Crystal  Space group  Case  Theory  V/N [Å^3/atom]
Cr1 Ni3 Se4 Tl2  P-4m2, tetragonal  uniaxial strain ε = +0.5% along [001]  PBE  22